Relaxed structures from a DFT study of the reaction W(CO)6 → W(CO)5* + CO* (dissociative adsorption) on bare Al(111)

They can include metastable forms and reference structures, such as a clean host or a free molecule. Learned potentials proposed many of the starting structures, and made any amorphous part.

A slab (Al64C6O6W), relaxed in r2SCAN+rVV10 with the first 32 atoms held:
77
Lattice="11.281 0 0 -5.6405 9.7696 0 0 0 27.5" pbc="T T F"
Al 0 1.628 6
Al 2.82 1.628 6
Al 5.641 1.628 6
Al 8.461 1.628 6
Al -1.41 4.071 6
Al 1.41 4.071 6
Al 4.23 4.071 6
Al 7.051 4.071 6
Al -2.82 6.513 6
Al 0 6.513 6
Al 2.82 6.513 6
Al 5.641 6.513 6
Al -4.23 8.956 6
Al -1.41 8.956 6
Al 1.41 8.956 6
Al 4.23 8.956 6
Al 1.41 0.814 8.303
Al 4.23 0.814 8.303
Al 7.051 0.814 8.303
Al 9.871 0.814 8.303
Al 0 3.257 8.303
Al 2.82 3.257 8.303
Al 5.64 3.257 8.303
Al 8.461 3.257 8.303
Al -1.41 5.699 8.303
Al 1.41 5.699 8.303
Al 4.23 5.699 8.303
Al 7.051 5.699 8.303
Al -2.82 8.141 8.303
Al 0 8.141 8.303
Al 2.82 8.141 8.303
Al 5.641 8.141 8.303
Al -1.423 7.327 10.549
Al 0.002 0.003 10.58
Al 2.812 0.024 10.572
Al 5.647 0.01 10.56
Al 8.464 0.002 10.573
Al -1.41 2.448 10.562
Al 7.044 2.438 10.568
Al 1.437 2.458 10.644
Al -0.003 4.885 10.561
Al 2.813 4.861 10.645
Al 5.626 4.886 10.578
Al 8.45 4.895 10.57
Al 1.409 7.329 10.56
Al 4.235 7.333 10.569
Al 7.043 7.335 10.58
Al 4.232 2.429 10.664
Al -0.027 6.545 12.846
Al 2.821 6.556 12.845
Al -1.403 8.919 12.802
Al -0.021 1.612 12.86
Al 8.468 1.627 12.865
Al -1.455 4.076 12.864
Al 7.067 4.08 12.858
Al -2.836 6.517 12.876
Al 5.642 6.54 12.899
Al -4.243 8.947 12.895
Al 1.414 8.959 12.876
Al 4.224 8.964 12.892
Al 5.675 1.591 12.965
Al 1.28 4.135 13.003
Al 4.328 4.1 12.966
Al 2.877 1.514 13.074
C 3.037 3.192 14.227
O 1.918 3.86 14.647
C 6.125 2.083 15.829
C -1.477 9.702 15.84
W 4.1 1.962 15.971
O 7.271 2.14 15.963
O -1.431 8.555 15.957
C 2.11 1.757 16.472
C 4.09 3.962 16.462
O 1.032 1.603 16.815
O 4.104 5.064 16.761
C 4.496 1.609 17.886
O 4.701 1.42 19

A slab (Al64C6O6W), relaxed in r2SCAN+rVV10 with the first 32 atoms held:
77
Lattice="11.281 0 0 -5.6405 9.7696 0 0 0 27.5" pbc="T T F"
Al 0 1.628 6
Al 2.82 1.628 6
Al 5.641 1.628 6
Al 8.461 1.628 6
Al -1.41 4.071 6
Al 1.41 4.071 6
Al 4.23 4.071 6
Al 7.051 4.071 6
Al -2.82 6.513 6
Al 0 6.513 6
Al 2.82 6.513 6
Al 5.641 6.513 6
Al -4.23 8.956 6
Al -1.41 8.956 6
Al 1.41 8.956 6
Al 4.23 8.956 6
Al 1.41 0.814 8.303
Al 4.23 0.814 8.303
Al 7.051 0.814 8.303
Al 9.871 0.814 8.303
Al 0 3.257 8.303
Al 2.82 3.257 8.303
Al 5.64 3.257 8.303
Al 8.461 3.257 8.303
Al -1.41 5.699 8.303
Al 1.41 5.699 8.303
Al 4.23 5.699 8.303
Al 7.051 5.699 8.303
Al -2.82 8.141 8.303
Al 0 8.141 8.303
Al 2.82 8.141 8.303
Al 5.641 8.141 8.303
Al 2.825 0.001 10.568
Al 5.643 0.004 10.586
Al -1.395 2.433 10.581
Al 1.399 2.425 10.586
Al 4.239 2.447 10.572
Al 7.046 2.443 10.572
Al 0.005 4.884 10.564
Al 2.83 4.882 10.581
Al 5.641 4.883 10.581
Al 8.454 4.89 10.565
Al -4.224 7.329 10.565
Al -1.403 7.325 10.572
Al 1.414 7.323 10.581
Al 4.23 7.336 10.579
Al 2.838 9.761 10.595
Al 11.251 0.008 10.664
Al 8.419 1.679 12.832
Al -1.415 4.091 12.839
Al -4.175 8.941 12.844
Al 2.836 1.627 12.865
Al 5.63 1.635 12.897
Al 1.402 4.062 12.88
Al 4.228 4.067 12.887
Al 7.042 4.091 12.892
Al -2.809 6.509 12.883
Al 0.003 6.517 12.881
Al 2.806 6.487 12.891
Al 5.661 6.499 12.873
Al -1.389 8.954 12.896
Al 1.409 8.958 12.886
Al 4.205 8.872 13.035
Al 0.008 1.675 13.082
O 4.465 9.363 14.818
C 10.649 0.749 14.878
O -1.074 4.82 16.065
O 2.853 2.709 16.172
C -0.759 3.724 16.227
C 1.759 2.377 16.306
W -0.168 1.83 16.69
C 9.171 1.332 17.12
C -5.151 9.738 17.245
O 8.083 1.052 17.332
O -4.778 8.697 17.532
C 0.066 2.42 18.616
O 0.164 2.683 19.727

A slab (Al64C6O6W), relaxed in r2SCAN+rVV10 with the first 32 atoms held:
77
Lattice="11.281 0 0 -5.6405 9.7696 0 0 0 27.5" pbc="T T F"
Al 0 1.628 6
Al 2.82 1.628 6
Al 5.641 1.628 6
Al 8.461 1.628 6
Al -1.41 4.071 6
Al 1.41 4.071 6
Al 4.23 4.071 6
Al 7.051 4.071 6
Al -2.82 6.513 6
Al 0 6.513 6
Al 2.82 6.513 6
Al 5.641 6.513 6
Al -4.23 8.956 6
Al -1.41 8.956 6
Al 1.41 8.956 6
Al 4.23 8.956 6
Al 1.41 0.814 8.303
Al 4.23 0.814 8.303
Al 7.051 0.814 8.303
Al 9.871 0.814 8.303
Al 0 3.257 8.303
Al 2.82 3.257 8.303
Al 5.64 3.257 8.303
Al 8.461 3.257 8.303
Al -1.41 5.699 8.303
Al 1.41 5.699 8.303
Al 4.23 5.699 8.303
Al 7.051 5.699 8.303
Al -2.82 8.141 8.303
Al 0 8.141 8.303
Al 2.82 8.141 8.303
Al 5.641 8.141 8.303
Al 5.631 0.007 10.581
Al 8.46 0 10.569
Al 1.413 2.441 10.569
Al 7.034 2.431 10.575
Al 9.865 2.442 10.575
Al 4.235 2.452 10.602
Al -2.818 4.882 10.571
Al -0.006 4.878 10.564
Al 5.622 4.879 10.583
Al -4.23 7.331 10.567
Al -1.413 7.324 10.576
Al 1.414 7.319 10.571
Al 4.211 7.313 10.593
Al -5.638 9.766 10.582
Al -2.823 9.763 10.577
Al 2.836 4.905 10.657
Al 1.365 4.038 12.839
Al 7.057 4.061 12.846
Al 5.705 6.535 12.828
Al 1.407 8.973 12.848
Al -0.007 1.615 12.89
Al 2.818 1.622 12.874
Al 8.471 1.623 12.868
Al -1.424 4.068 12.892
Al -2.803 6.512 12.883
Al -0.03 6.5 12.869
Al -4.221 8.964 12.9
Al -1.42 8.955 12.87
Al 4.24 8.957 12.875
Al 5.648 1.611 13.031
Al 2.749 6.585 13.027
Al 4.25 4.077 13.056
C 3.808 5.13 14.814
O 3.046 6.163 14.817
O 5.723 1.536 15.228
C 5.289 2.514 15.738
C 6.392 5.03 16.447
O 7.422 5.529 16.369
O 1.676 2.758 16.647
W 4.562 4.123 16.603
C 2.711 3.248 16.654
C 3.818 5.823 17.562
O 3.423 6.751 18.09
C 5.029 3.372 18.434
O 5.263 2.973 19.483

A slab (Al64C6O6W), relaxed in r2SCAN+rVV10 with the first 32 atoms held:
77
Lattice="11.281 0 0 -5.6405 9.7696 0 0 0 27.5" pbc="T T F"
Al 0 1.628 6
Al 2.82 1.628 6
Al 5.64 1.628 6
Al 8.461 1.628 6
Al -1.41 4.071 6
Al 1.41 4.071 6
Al 4.23 4.071 6
Al 7.051 4.071 6
Al -2.82 6.513 6
Al 0 6.513 6
Al 2.82 6.513 6
Al 5.64 6.513 6
Al -4.23 8.956 6
Al -1.41 8.956 6
Al 1.41 8.956 6
Al 4.23 8.956 6
Al 1.41 0.814 8.303
Al 4.23 0.814 8.303
Al 7.051 0.814 8.303
Al 9.871 0.814 8.303
Al 0 3.257 8.303
Al 2.82 3.257 8.303
Al 5.64 3.257 8.303
Al 8.461 3.257 8.303
Al -1.41 5.699 8.303
Al 1.41 5.699 8.303
Al 4.23 5.699 8.303
Al 7.051 5.699 8.303
Al -2.82 8.141 8.303
Al 0 8.141 8.303
Al 2.82 8.141 8.303
Al 5.64 8.141 8.303
Al 0 0 10.589
Al 5.639 0 10.583
Al 8.463 0 10.583
Al -1.409 2.443 10.59
Al 1.408 2.443 10.583
Al 4.231 2.443 10.584
Al 7.051 2.442 10.583
Al -2.818 4.887 10.583
Al 0 4.885 10.59
Al 2.82 4.885 10.59
Al 5.64 4.887 10.583
Al -4.23 7.327 10.589
Al -1.41 7.327 10.59
Al 1.41 7.325 10.583
Al 4.231 7.327 10.589
Al -2.821 9.768 10.583
Al -0.001 1.628 12.906
Al 2.818 1.628 12.885
Al 5.641 1.628 12.902
Al 8.46 1.628 12.903
Al -1.41 4.071 12.906
Al 1.41 4.07 12.906
Al 4.231 4.07 12.903
Al 7.052 4.072 12.884
Al -2.82 6.514 12.906
Al 0 6.513 12.906
Al 2.821 6.513 12.906
Al 5.641 6.513 12.906
Al -4.23 8.956 12.906
Al -1.41 8.956 12.903
Al 1.411 8.954 12.884
Al 4.23 8.955 12.905
O 7.004 3.941 16.245
O 1.325 9.072 16.244
O 2.974 1.651 16.251
C 6.485 0.152 16.842
C 3.949 1.645 16.848
C 6.513 3.098 16.842
W 5.653 1.633 17.986
C 4.81 0.202 19.187
C 7.33 1.615 19.162
C 4.843 3.089 19.177
O 8.265 1.604 19.818
O 4.395 3.9 19.846
O -1.303 9.179 19.86

A slab (Al64C6O6W), relaxed in r2SCAN+rVV10 with the first 32 atoms held:
77
Lattice="11.281 0 0 -5.6405 9.7696 0 0 0 27.5" pbc="T T F"
Al 0 1.628 6
Al 2.82 1.628 6
Al 5.641 1.628 6
Al 8.461 1.628 6
Al -1.41 4.071 6
Al 1.41 4.071 6
Al 4.23 4.071 6
Al 7.051 4.071 6
Al -2.82 6.513 6
Al 0 6.513 6
Al 2.82 6.513 6
Al 5.641 6.513 6
Al -4.23 8.956 6
Al -1.41 8.956 6
Al 1.41 8.956 6
Al 4.23 8.956 6
Al 1.41 0.814 8.303
Al 4.23 0.814 8.303
Al 7.051 0.814 8.303
Al 9.871 0.814 8.303
Al 0 3.257 8.303
Al 2.82 3.257 8.303
Al 5.64 3.257 8.303
Al 8.461 3.257 8.303
Al -1.41 5.699 8.303
Al 1.41 5.699 8.303
Al 4.23 5.699 8.303
Al 7.051 5.699 8.303
Al -2.82 8.141 8.303
Al 0 8.141 8.303
Al 2.82 8.141 8.303
Al 5.641 8.141 8.303
Al 8.461 0.004 10.583
Al -1.411 2.445 10.573
Al 4.234 2.439 10.564
Al 7.057 2.442 10.574
Al 1.411 2.454 10.568
Al -2.822 4.908 10.576
Al 0.006 4.879 10.564
Al 2.81 4.879 10.574
Al 5.651 4.888 10.562
Al -1.439 7.343 10.643
Al 1.412 7.33 10.571
Al 4.236 7.334 10.567
Al -2.82 9.737 10.638
Al -5.623 9.756 10.569
Al -0.015 9.756 10.575
Al -4.202 7.343 10.653
Al 0.001 1.627 12.846
Al 2.829 1.638 12.838
Al 0.025 6.504 12.826
Al 5.624 6.509 12.833
Al 5.649 1.63 12.863
Al 8.463 1.629 12.888
Al -1.413 4.079 12.869
Al 4.246 4.071 12.862
Al 7.058 4.078 12.878
Al 2.828 6.513 12.873
Al 1.413 8.954 12.892
Al 4.236 8.953 12.885
Al 1.417 4.07 12.97
Al -4.229 8.948 13.033
Al -1.403 8.948 13.038
Al -2.819 6.509 13.062
C 1.629 3.877 14.966
W -2.826 8.139 15.596
C -4.259 9.588 15.771
C -1.394 9.586 15.783
C -1.38 6.719 15.851
C 7.012 6.711 15.858
O 0.608 0.616 16.07
O 5.022 0.609 16.092
O 1.763 3.743 16.091
O 6.221 5.938 16.165
O -0.579 5.951 16.15
C -2.832 8.188 17.582
O -2.835 8.219 18.728

A slab (Al64C6O6W), relaxed in r2SCAN+rVV10 with the first 32 atoms held:
77
Lattice="11.281 0 0 -5.6405 9.7696 0 0 0 27.5" pbc="T T F"
Al 0 1.628 6
Al 2.82 1.628 6
Al 5.641 1.628 6
Al 8.461 1.628 6
Al -1.41 4.071 6
Al 1.41 4.071 6
Al 4.23 4.071 6
Al 7.051 4.071 6
Al -2.82 6.513 6
Al 0 6.513 6
Al 2.82 6.513 6
Al 5.641 6.513 6
Al -4.23 8.956 6
Al -1.41 8.956 6
Al 1.41 8.956 6
Al 4.23 8.956 6
Al 1.41 0.814 8.303
Al 4.23 0.814 8.303
Al 7.051 0.814 8.303
Al 9.871 0.814 8.303
Al 0 3.257 8.303
Al 2.82 3.257 8.303
Al 5.64 3.257 8.303
Al 8.461 3.257 8.303
Al -1.41 5.699 8.303
Al 1.41 5.699 8.303
Al 4.23 5.699 8.303
Al 7.051 5.699 8.303
Al -2.82 8.141 8.303
Al 0 8.141 8.303
Al 2.82 8.141 8.303
Al 5.641 8.141 8.303
Al 0.025 0.013 10.644
Al 2.794 0.016 10.646
Al 5.64 0.02 10.562
Al 8.461 0.006 10.566
Al -1.391 2.435 10.57
Al 1.406 2.416 10.639
Al 4.223 2.426 10.574
Al 7.036 2.441 10.578
Al -2.82 4.886 10.576
Al -0.005 4.88 10.573
Al 2.816 4.88 10.562
Al 5.643 4.883 10.572
Al -4.229 7.346 10.578
Al -1.416 7.322 10.561
Al 1.409 7.322 10.569
Al 4.235 7.329 10.564
Al 1.402 4.09 12.847
Al -1.384 8.947 12.815
Al 4.209 8.949 12.843
Al 8.468 1.631 12.857
Al -1.406 4.078 12.869
Al 4.223 4.076 12.853
Al 7.056 4.081 12.874
Al -2.819 6.522 12.888
Al 0 6.513 12.875
Al 2.819 6.512 12.874
Al 5.64 6.518 12.87
Al 1.413 8.951 12.862
Al 0.003 1.624 13.032
Al 2.814 1.627 13.031
Al 5.639 1.634 12.964
Al -4.229 8.947 13.056
C 5.841 1.719 14.96
W 1.416 0.781 15.593
C -0.298 1.883 15.775
C 2.518 2.49 15.806
C 5.944 8.85 15.833
C -2.53 9.437 15.848
O 5.935 1.749 16.098
O -1.233 2.477 16.09
O 3.117 3.422 16.114
O 5.337 7.926 16.146
O -1.6 8.826 16.135
C 1.399 0.811 17.58
O 1.387 0.83 18.726

A slab (Al64C6O6W), relaxed in r2SCAN+rVV10 with the first 32 atoms held:
77
Lattice="11.281 0 0 -5.6405 9.7696 0 0 0 27.5" pbc="T T F"
Al 0 1.628 6
Al 2.82 1.628 6
Al 5.641 1.628 6
Al 8.461 1.628 6
Al -1.41 4.071 6
Al 1.41 4.071 6
Al 4.23 4.071 6
Al 7.051 4.071 6
Al -2.82 6.513 6
Al 0 6.513 6
Al 2.82 6.513 6
Al 5.641 6.513 6
Al -4.23 8.956 6
Al -1.41 8.956 6
Al 1.41 8.956 6
Al 4.23 8.956 6
Al 1.41 0.814 8.303
Al 4.23 0.814 8.303
Al 7.051 0.814 8.303
Al 9.871 0.814 8.303
Al 0 3.257 8.303
Al 2.82 3.257 8.303
Al 5.64 3.257 8.303
Al 8.461 3.257 8.303
Al -1.41 5.699 8.303
Al 1.41 5.699 8.303
Al 4.23 5.699 8.303
Al 7.051 5.699 8.303
Al -2.82 8.141 8.303
Al 0 8.141 8.303
Al 2.82 8.141 8.303
Al 5.641 8.141 8.303
Al 2.809 0.014 10.574
Al 5.638 0.006 10.561
Al 8.458 0.003 10.57
Al -1.411 2.449 10.562
Al 7.051 2.448 10.571
Al 1.437 2.458 10.646
Al 4.209 2.46 10.638
Al -2.819 4.884 10.574
Al 0.015 4.874 10.58
Al 2.818 4.856 10.642
Al 5.624 4.872 10.569
Al -4.225 7.34 10.579
Al -1.414 7.325 10.574
Al 1.406 7.322 10.563
Al 4.235 7.323 10.565
Al -5.623 9.76 10.564
Al -0.02 1.609 12.817
Al 5.662 1.627 12.846
Al 2.819 6.532 12.836
Al -1.404 8.96 12.849
Al 8.46 1.628 12.876
Al -1.404 4.066 12.887
Al 7.056 4.066 12.865
Al -2.816 6.506 12.876
Al 0.001 6.511 12.876
Al 5.637 6.504 12.86
Al 1.408 8.958 12.873
Al 4.223 8.952 12.863
Al 2.824 1.637 13.029
Al 4.225 4.073 13.029
Al -4.226 8.953 12.967
Al 1.401 4.073 13.061
C -4.351 8.809 14.966
W 2.802 3.267 15.591
C 3.647 1.418 15.791
C 0.945 2.45 15.843
C 4.665 4.091 15.774
C 2 5.134 15.839
O 4.123 0.416 16.096
O -0.071 1.999 16.131
O 5.68 4.538 16.084
O -4.435 8.763 16.105
O 1.576 6.155 16.151
C 2.835 3.254 17.577
O 2.857 3.245 18.723

A slab (Al64C6O6W), relaxed in r2SCAN+rVV10 with the first 32 atoms held:
77
Lattice="11.281 0 0 -5.6405 9.7696 0 0 0 27.5" pbc="T T F"
Al 0 1.628 6
Al 2.82 1.628 6
Al 5.64 1.628 6
Al 8.461 1.628 6
Al -1.41 4.071 6
Al 1.41 4.071 6
Al 4.23 4.071 6
Al 7.051 4.071 6
Al -2.82 6.513 6
Al 0 6.513 6
Al 2.82 6.513 6
Al 5.64 6.513 6
Al -4.23 8.956 6
Al -1.41 8.956 6
Al 1.41 8.956 6
Al 4.23 8.956 6
Al 1.41 0.814 8.303
Al 4.23 0.814 8.303
Al 7.051 0.814 8.303
Al 9.871 0.814 8.303
Al 0 3.257 8.303
Al 2.82 3.257 8.303
Al 5.64 3.257 8.303
Al 8.461 3.257 8.303
Al -1.41 5.699 8.303
Al 1.41 5.699 8.303
Al 4.23 5.699 8.303
Al 7.051 5.699 8.303
Al -2.82 8.141 8.303
Al 0 8.141 8.303
Al 2.82 8.141 8.303
Al 5.64 8.141 8.303
Al 2.821 0.012 10.575
Al 8.457 0.019 10.576
Al 1.421 2.437 10.568
Al 4.223 2.441 10.565
Al 7.079 2.46 10.642
Al 9.843 2.459 10.64
Al -0.02 4.876 10.57
Al 2.823 4.885 10.574
Al 5.662 4.875 10.577
Al -1.406 7.319 10.567
Al 1.413 7.325 10.584
Al 4.227 7.322 10.575
Al 7.048 7.317 10.563
Al 0.003 9.767 10.572
Al 5.636 9.768 10.564
Al 8.461 4.853 10.652
Al 0.006 1.615 12.836
Al 5.623 1.612 12.828
Al 1.41 4.07 12.845
Al -2.816 6.53 12.83
Al 4.24 4.07 12.869
Al -0.005 6.51 12.887
Al 2.82 6.511 12.89
Al 5.644 6.503 12.882
Al -4.237 8.942 12.862
Al -1.413 8.949 12.872
Al 4.228 8.947 12.865
Al 1.409 8.954 12.895
Al 2.817 1.624 12.971
Al 8.453 1.627 13.038
Al -1.416 4.074 13.037
Al 7.049 4.072 13.061
C 2.544 1.549 14.967
W 8.472 3.264 15.598
C 9.007 1.299 15.787
C -0.834 3.758 15.773
C 6.512 2.739 15.852
C 7.989 5.235 15.856
O 9.315 0.234 16.095
O 2.361 1.508 16.092
O 5.443 2.437 16.147
O 0.248 4.014 16.071
O -3.535 6.316 16.159
C 8.516 3.243 17.584
O 8.546 3.229 18.73
